First-principles data

| compound | case | theory | remark | minimum Si–Ni separation [Å] | minimum Si–Al separation [Å] | silicon solute charge by Bader partitioning [e] | increase in normal expansion over the pure, solute-free grain boundary [Å] |
|---|---|---|---|---|---|---|---|
| silicon incorporated on nickel sites at the Σ9 symmetric tilt GB (plane (221), rotation axis [11̄0]) in CsCl-type NiAl | 1.35 solute atoms per nm² | DFT-r2SCAN | a lower structure may exist | 2.26 | 2.52 | -1.23 | 0.06 |